Calculated properties

delafossite silver ferrite (R$\bar{3}$m, #166) by r²SCAN+U -> bulk modulus 149 GPa
LaY$_{2}$S$_{3}$ (Immm, #71) by DFT-r2SCAN -> bulk modulus 94 GPa